We ran RPBE//r²SCAN+rVV10 on the etch step (*O)SiCl3 + Cl2(g) → *OCl + SiCl4(g) (Cl2 breaking the last Si-O back bond; once the site has reacted with 2 HCl) on (101) surface of α-cristobalite SiO₂ with 4.9 chlorine atoms per square nanometer (1.63 nm² surface cell) (remark: not checked against measurements) and found that its binding energy of the reactant to the surface (negative if bound) is 0.13 eV, its ΔE (separated reactants → separated products) is 0.58 eV, its final-state energy relative to the separated reactants (products still adsorbed) is 0.71 eV and its desorption energy of the gas-phase product is -0.13 eV.

We ran RPBE//r²SCAN+rVV10 on the etch step F2(g) → F (on the site's own Si and its neighbour Si) + F (on the site's own Si), with the surface's Si-Si (the named bond) parted (the first reaction of F2 near the Si-Si chain bond of (*Si)(*SiF)SiF2; once the site has reacted with 1 F2) on F-terminated Si(110) (one F per surface Si atom) (1.25 nm² surface cell) (remark: not checked against measurements) and found that its binding energy of the reactant to the surface (negative if bound) is 0.08 eV and its reaction energy from separated reactants to product is -5.77 eV.

When the etch step Br2(g) → Br (on a further Br) + Br (on the site's neighbour Br and a further Br), with none of the surface's bonds parted (the first reaction of Br2 near the Ge-Ge back bond of (*Ge)3GeBr) on Br-terminated Ge(111) (one Br per surface Ge atom) (1.25 nm² surface cell) is calculated with rev-vdW-DF2//r²SCAN+rVV10 (remark: not checked against measurements), the binding energy of the reactant to the surface (negative if bound) is -0.24 eV and the reaction energy from separated reactants to product is 1.14 eV.